V2In in I4/mmm, (100) surface, 7.9 Å film / HSE12s / work function 3.38 eV
triclinic Hf3Sn2Se5Te5 in No. 1, neutral Se self-interstitial (Se(i)), cell size N_atoms = 30 / r2SCAN+D3(BJ) / density of states within about 0.4 eV of the Fermi level 0.246 states/eV per atom
monoclinic CuAuF5 in No. 15, F-site Cl (Cl(F)) (next to 1 Au), substituted fraction x = 1/20 / HSE06+D3(BJ) (remark: doubtful: it includes the strain energy of another functional's geometry) / substitution energy 1.08 eV
trigonal Ca2Zn6Si3 in No. 157, neutral Zn vacancy defect (Vac(Zn)) (4-fold site), cell size N_atoms = 33 / MS-PBEl / density of states within about 0.4 eV of the Fermi level 0.262 states/eV per atom
rhombohedral RhPt(10-11) slab in No. 166, d_slab = 4.7 Å / PBEsol / surface energy 2.33 J/m²
rhombohedral CaAg4ZnGa2 in No. 166 / r2SCAN / density of states within about 0.2 eV of the Fermi level 0.315 states/eV per atom
hexagonal Ti2Pt3Pd3 in No. 194, neutral antisite Ti on the Pd sublattice (Ti(Pd)), cell size N_atoms = 48 / r2SCAN / mean outward shift of the defect site's first shell of neighbours 0.002 Å / largest shift of a host atom 0.100 Å
cubic VCr(111) slab in No. 227, d_slab = 6.6 Å / LDA (remark: doubtful: it includes the strain energy of another functional's geometry) / surface energy 3.70 J/m²
tetragonal Cs2AuBr7 in No. 139, neutral Au self-interstitial (Au(i)), supercell size: 30 atoms, reference: pure elements / r2SCAN (remark: doubtful: the cell, or its vacuum, may be too small for this result) / formation energy 1.17 eV
tetragonal Mn2Co4SnPb in No. 123 / PBEsol+DMFT / largest lasting moment of a d shell in the paramagnet 3.587 μB / largest instantaneous moment of a d shell 3.728 μB
ZrTaNb in Cm / r2SCAN / calculated band gap 0.00 eV
cubic RhSbS(001) slab in No. 198, d_slab = 12.0 Å / sX-LDA / electron affinity 4.80 eV
Y2GaSn2 in C2/m / optPBE-vdW / calculated band gap 0.00 eV
YPb3 in Pm-3m / WC (remark: doubtful) / density of states within about 0.4 eV of the Fermi level 0.528 states/eV per atom
tetragonal Co4Pt5Ni4(100) slab in No. 87, d_slab = 9.4 Å / r2SCAN / surface energy 2.45 J/m²
monoclinic Ti3CN2 in No. 11, C-site Si (Si(C)), substituted fraction x = 1/4 / PBEsol / density of states within about 0.4 eV of the Fermi level 0.377 states/eV per atom
monoclinic ScSb5Se6Te3 in No. 8, 2D form, 1L / HISS (remark: doubtful) / electron affinity 3.70 eV
hexagonal Co4Ni3 in No. 176 / HSE06 / calculated band gap 0.00 eV
RbCuO in I4/mmm, Cd substituting for Cu, 1 in 12 / BEEF-vdW / net spin moment of the cell 1 μB / largest spin moment on one atom 0.146 μB
orthorhombic TaNb5Mo6 in No. 71 / PBEsol / formation energy -0.14 eV per atom
hexagonal Pd2Ge in No. 189 / SOGGA / volume 14.5 Å³ per atom
LiIrF6 in R-3 / AM05 / density of states within about 0.4 eV of the Fermi level 0.530 states/eV per atom / spin polarisation near the Fermi level -85.20 % / largest spin moment on one atom 1.210 μB
Sn2GeS2Se4, 2D form / TASK / electron affinity 5.16 eV
monoclinic ordered Cs0.4Li0.6I(010) slab in No. 12, d_slab = 4.7 Å / HSE06 / calculated band gap 5.07 eV